DFT results

PBE0-D3(BJ) gives gaseous Sr(hfac)2 (hfac: hexafluoroacetylacetonato) an interatomic distance between the central strontium atom and the oxygen atom of the ligand of 2.392 Å, a central Sr atomic charge from intrinsic atomic orbitals of 1.85 e and a q(Sr) of the central atom from Bader analysis of 1.73 e.

r²SCAN predicts that migration of the C interstitial in m-HfO2 (path: the lowest for long-range travel along one line, charge +4) (remark: a rival form or path lies close; not checked against measurements) has a diffusion barrier at -1.5% volume change under isotropic (hydrostatic) strain of 0.427 eV, a diffusion barrier at +1.5% volume change under isotropic (hydrostatic) strain of 0.821 eV, a migration energy at -2% biaxial strain in the (001) plane of 0.861 eV, a migration energy at +2% biaxial strain in the (001) plane of 0.496 eV, a diffusion barrier under uniaxial [100] loading, strain -1% of 0.444 eV and a diffusion barrier under uniaxial [100] loading, strain +1% of 0.850 eV.